Task: estimate the harmonic transition-state theory on RPBE//rev-vdW-DF2 result for the surface reaction NH_ads + O_ads → OH_ads + N_ads on Cu(111).
Answer: log10 k_fwd (s⁻¹ per site, unit coverages) at 200 °C -1.4, log10 k_fwd (s⁻¹ per site, unit coverages) at 300 °C 1.1, log10 k_fwd (s⁻¹ per site, unit coverages) at 400 °C 3.0 and 300 °C reverse rate constant per site at unit coverages, log10(k/s⁻¹) 6.7

Q: What does HSE06 ΔSCF on r²SCAN+rVV10 geometries give for a C atom (in C9H24N3Zr; bonded to 2 H, N and C; one of 3 alike) of the adsorbed product of the step O-H* + Zr(NEtMe)4 → O-Zr(NEtMe)3* + HNEtMe on low-cristobalite SiO₂ (101) facet terminated by single silanols at 4.9/nm² (0.61 nm⁻² coverage) (remark: its lab check passed, but had no case like this; the product may have lower forms)?
A: The E_B(C 1s) (adsorbate-free surface E_vac = 0, calibrated to one experimental line) is 290.87 eV.

Q: What does LAK give for an a-Al₂O₃ film with TiN(001) top and bottom electrodes and 5.2 × 10¹⁴ extra O atoms/cm² (remark: one small model of the interface)?
A: The electrons gained by the electrode per interface area (QTAIM/Bader) is -5.27 per nm².

Task: estimate the CCSD(T)//ωB97X-D3(BJ) result for the gas-phase oxygen transfer WO2Cl2 + CO → WOCl2 + CO2 (remark: the same calculation in ωB97M-V missed its lab check on activation energies; the saddle lies below the separated products; strong spin-orbit coupling is left out; its basis overbinds saddles with such heavy atoms, so the barrier is probably too low).
Answer: activation enthalpy at 298 K relative to the separated reactants on the singlet surface 118.6 kJ/mol

Task: estimate the LAK on r²SCAN geometries result for an In atom (neighbours O at 2.02, 2.07, 2.14, 2.18 and 2.28 Å; nearest metal Zn at 3.03 Å; 2.74 Å from the defect) at an O vacancy holding one H (charge 0; as H on metal; the missing O was bonded to 2 In and 1 Ga; nearest metals Ga at 2.1 Å, Ga at 2.3 Å, In at 2.5 Å, In at 2.7 Å and In at 3.4 Å) in amorphous form of InGaZnO₄ (remark: a learned potential made the glass; it may ionize in a larger cell; this form is never the stable one in HSE06).
Answer: site-projected s spin magnetisation (PAW sphere) 0.007 electrons, atomic p spin population (PAW sphere) 0.003 electrons and l = 2 spin population in the atom's PAW augmentation sphere 0.001 electrons

Task: estimate the r²SCAN+rVV10 result for the wurtzite polymorph of GaN (stress-free, lowest unconstrained path found for polarization reversal in 48 formula units).
Answer: volume per cation at the transition state 23.18 Å3, axial ratio c/a of the saddle-point configuration 1.643 and calculated band gap (at the transition state) 2.20 eV

Task: estimate the r²SCAN on HSE06 geometries result for a cadmium interstitial defect in diamond cubic Si [Fd-3m, No. 227] (charge +1, spin 1/2, about Td symmetry, nucleus: Cd with 10 Si at 2.53 to 2.80 Å, part of the defect and with the most spin) (remark: this charge is never the stable one; probably depends on the cell's size).
Answer: net unpaired spin inside the atomic Voronoi polyhedron 0.133 electrons

Task: estimate the rev-vdW-DF2 result for the dissociation of SiH₃* into SiH₂* and H* on the Si-terminated TiSi(210) surface (lattice parameters b < c < a) (remark: not checked against measurements).
Answer: reaction energy at infinite separation of the adsorbed species 0.07 eV